{"formula": "IrSiO4", "sg": "P2_1, monoclinic", "xc": "DFT (r2SCAN)", "mean atomic volume [Å^3/atom]": 11.0}
{"formula": "Li2Zn3P2H2", "sg": "P2_1, monoclinic", "xc": "DFT (r2SCAN)", "E_f [eV/atom]": -0.40}
{"formula": "Ga2SiN3", "sg": "P-3m1, trigonal", "xc": "DFT (r2SCAN)", "E_f [eV/atom]": -0.70}
{"formula": "In5BiSb3As", "sg": "R3m, rhombohedral", "xc": "r²SCAN+rVV10", "crystallographic density Dx [g/cc]": 5.99, "energy relative to competing phases [meV/atom]": 30, "cohesive energy [eV/atom]": 2.89, "DOS at EF [per eV per atom]": 0.05}
{"formula": "AlV2O5", "sg": "C2/c", "xc": "r²SCAN+U", "G [GPa]": 85, "tensile modulus [GPa]": 221}
{"formula": "Cs3Ag3Bi2", "sg": "R-3m, rhombohedral", "xc": "hybrid DFT (HSE06)", "computed energy band gap [eV]": 1.66}
{"formula": "La3GaP4", "sg": "Pmc21", "xc": "r²SCAN+rVV10", "E_f [eV/atom]": -1.43}
{"formula": "AgMnSbO4F2", "sg": "P-1, triclinic", "xc": "r²SCAN+U+rVV10", "crystallographic density Dx [g/cc]": 6.25, "energy relative to competing phases [meV/atom]": 10}
{"formula": "Be3(BO3)(CO3)(OH)", "sg": "P2_1, monoclinic", "xc": "hybrid DFT (HSE06)", "HSE06 Young's modulus [GPa]": 113, "elastic shear modulus μ at the HSE06 level [GPa]": 45, "K_HSE06 [GPa]": 76, "specific stiffness (E/ρ) [GPa cm³/g]": 59.1}
{"formula": "CsInO2", "sg": "I-42d, tetragonal", "xc": "hybrid DFT (HSE06)", "computed energy band gap [eV]": 3.37}
{"formula": "Cu4SnTe4", "sg": "P6_3mc, hexagonal", "xc": "r²SCAN+rVV10", "E_f [eV/atom]": -0.08}
{"formula": "In2CrTe6", "sg": "P-1, triclinic", "xc": "r²SCAN+rVV10", "E_f [eV/atom]": -0.32}
{"formula": "MnTi2O6", "sg": "I4_1md, tetragonal", "xc": "r²SCAN+U", "G [GPa]": 121, "tensile modulus [GPa]": 309}
{"formula": "InTiN2", "sg": "P3", "xc": "DFT (r2SCAN)", "mean atomic volume [Å^3/atom]": 12.8}
{"formula": "Zr5Os3C", "sg": "P4/mmm", "xc": "the RPA on formation and cohesion (on r²SCAN's orbitals)", "E_coh (RPA) [eV/atom]": 7.57}
{"formula": "ZnRh2O5", "sg": "Pmn2_1, orthorhombic", "xc": "DFT (r2SCAN)", "crystallographic density Dx [g/cc]": 6.84, "energy relative to competing phases [meV/atom]": 43, "cohesive energy [eV/atom]": 4.40, "DOS at EF [per eV per atom]": 0.22}